When a substitutional B impurity at the C site (site 2 of 2) in Si₂CGe in No. 156 (substitution level 1/8) is calculated with PET-MAD-S 1.6 (machine-learned potential), the substitution energy E_sub is -0.62 eV.
When N substituting for C (site 2 of 3) in ZrTa4C5 in R-3m (1 in 20) is calculated with PET-OMat-S (machine-learned potential), the substitution energy E_sub is -1.32 eV.
When a substitutional Sn impurity at the Al site in InGaAlAs₃ in No. 25 (substitution level 1/4) is calculated with LDA (remark: doubtful), the substitution energy E_sub is 1.41 eV.
We ran GGA-PBE on a substitutional Ga impurity at the Si site (site 5 of 5) in HfSi₅N₈ in No. 6 (substitution level 1/15) and found that its substitution energy E_sub is 3.42 eV.
We ran rSCAN on Pb substituting for In in InF3 in R-3c (1 in 8) (remark: doubtful: it includes the strain energy of another functional's geometry) and found that its substitution energy E_sub is 2.63 eV.
When a substitutional Co impurity at the Ru site in RuNiAl₄ in No. 166 (substitution level 1/4) is calculated with AM05 (remark: doubtful: it includes the strain energy of another functional's geometry), the substitution energy E_sub is -0.05 eV.
When a substitutional Pb impurity at the Al site (next to 1 As and 3 P) in Al₃P₂As in No. 44 (substitution level 1/15) is calculated with MACE-MPA-0 (machine-learned potential), the substitution energy E_sub is 2.18 eV.
When a substitutional P impurity at the Te site in ordered WSe₁.₅Te₀.₅ in No. 156 (substitution level 1/4) is calculated with MACE-MPA-0+D3(BJ) (machine-learned potential), the substitution energy E_sub is -0.31 eV.
We ran GGA-PBEsol on a substitutional Mo impurity at the Nb site in ordered K₀.₅Na₀.₅Ta₀.₅Nb₀.₅O₃ in No. 216 (substitution level 1/4) (remark: doubtful) and found that its substitution energy E_sub is 2.75 eV.
We ran optB88-vdW on Fe substituting for Ga (site 1 of 2) in InGaSe2 in P3m1 (1 in 8) (remark: doubtful: it includes the strain energy of another functional's geometry) and found that its substitution energy E_sub is 1.80 eV.
When Sb substituting for Hg (site 2 of 3) in HgZnS2 in P3m1 (1 in 9) is calculated with PET-OMat-S (machine-learned potential), the substitution energy E_sub is 0.79 eV.
We ran GGA-PBEsol on Hg substituting for Al in InAlS3 in R32 (1 in 6) and found that its substitution energy E_sub is 3.47 eV.
When a substitutional In impurity at the Sn site (site 2 of 2) in ZrSn₂SSe₅ in No. 156 (substitution level 1/8) is calculated with LDA (remark: doubtful: it includes the strain energy of another functional's geometry), the substitution energy E_sub is 0.31 eV.
We ran r²SCAN on a substitutional F impurity at the O site in rhombohedral BaTiO₃ (substitution level 1/21) and found that its substitution energy E_sub is -0.64 eV.
When a substitutional In impurity at the Hg site (next to 3 S and 1 Te) in Hg₃S₂Te in No. 156 (substitution level 1/12) is calculated with r²SCAN, the substitution energy E_sub is -0.73 eV.
When a substitutional O impurity at the N site (site 2 of 3) in HfZr₃CN₃ in No. 160 (substitution level 1/12) is calculated with GGA-PBEsol, the substitution energy E_sub is -1.58 eV.
We ran MACE-MPA-0 (machine-learned potential) on a substitutional C impurity at the N site in rock-salt ZrN in No. 225 (substitution level 1/16) and found that its substitution energy E_sub is 1.22 eV.
When a substitutional F impurity at the C site in Hf₂TiCN₂ in No. 156 (substitution level 1/4) is calculated with r²SCAN (remark: doubtful), the substitution energy E_sub is -1.27 eV.
We ran GGA-PBEsol on a substitutional In impurity at the Zn site (site 3 of 3) in ordered Cd₀.₂₅Zn₀.₇₅Se₀.₅Te₀.₅ in No. 6 (substitution level 1/12) and found that its substitution energy E_sub is 1.14 eV.
When a substitutional Sn impurity at the In site in α-CuInSe₂ (substitution level 1/8) is calculated with LDA (remark: doubtful: it includes the strain energy of another functional's geometry), the substitution energy E_sub is 1.07 eV.
We ran PW91 on Hg substituting for Si in Heusler Co2MnSi in Fm-3m (1 in 8) (remark: doubtful: it includes the strain energy of another functional's geometry) and found that its substitution energy E_sub is 3.06 eV.
We ran GGA-PBEsol on V substituting for Ti in rutile TiO2 in P42/mnm (1 in 8) (remark: doubtful) and found that its substitution energy E_sub is 2.34 eV.
When a substitutional Nb impurity at the Ta site in Ta₂O₅ in No. 65 (substitution level 1/8) is calculated with GGA-PBEsol, the substitution energy E_sub is 0.55 eV.
When a substitutional In impurity at the Sn site in SnGe₂Te₃ in No. 8 (substitution level 1/4) is calculated with PET-OMAD-S (machine-learned potential), the substitution energy E_sub is 0.00 eV.